First-principles data

r2SCAN predicts that hexagonal Co7Pd (space group #187) has a magnetic moment of 1.64 μB/atom.